PET-MAD-S 1.6 (machine-learned potential) gives Pt_Ge in chalcopyrite ZnGeP2 (space group I-42d) (1 in 8) a substitution energy of 0.70 eV.